Compound & Symmetry & Case & Functional & Remark & Largest local spin magnetic moment μ_spin [μB] & observed \\
\hline
gadolinium fluorosulfide & P4/nmm & - & BEEF-vdW & - & 6.757 & - \\
Li₂NbVSe₄ (112̄0) & P6̄m2 & 8.6 Å thin film & hybrid DFT (HSE06) & doubtful & 1.760 & - \\
KCrSeTe (112̄0) & R3m & 7.9 Å thin film & DFT (r2SCAN) & - & 3.304 & - \\
potassium hexachloromanganate(IV) & Fm3̄m & - & DFT (PBEsol) & - & 2.724 & - \\
Co₂Cu₅ (112̄0) & R3̄m & 3.7 Å thin film & DFT (r2SCAN) & - & 2.079 & - \\
CeRhIn₅ & P4/mmm & - & DFT (PBEsol) & - & 0.564 & ordered moment = 0.8 μB (for Ce, approximate value) \\
MnSb₄Se₇ & C2/m & - & hybrid DFT (HSE06) & not the ground state & 4.486 & - \\
TiVO4 & C2/m & - & MVS & - & 0.953 & - \\
La₃CrAlS₇ & P6₃ & - & DFT (r2SCAN) & - & 3.550 & - \\
RbLiRuF₆ (112̄0) & P312 & 7.9 Å thin film & DFT (PBEsol) & - & 2.201 & - \\
potassium tetrafluoromanganate(III) & P2₁/c & (010) slab, 11.5 Å thin film & DFT (r2SCAN) & - & 3.418 & - \\
Mg8Al4Ta4SeN15 & P1 & - & r2SCAN+D3(BJ)-ATM & - & 0.301 & - \\
MgTl₂MnF₆ & Fm3̄m & - & vdW-DF2 & - & 4.612 & - \\
scheelite strontium tungstate & I4₁/a & tungsten-site hafnium (Hf_W), 25% Hf doping & r2SCAN+rVV10 & doubtful: the cells may differ in a second way, such as a distortion that only some of them made, so their differences needn't come from the stated change & 0.759 & - \\
Gd₃YO₆ & R3̄ & - & TASK & - & 6.748 & - \\
scheelite-type lutetium orthovanadate & - & vanadium-site lanthanum (La_V), 12.5% La doping & r2SCAN+D3(BJ)-ATM & doubtful: the cell's symmetry or starting geometry may have kept it from a lower structure & 0.340 & - \\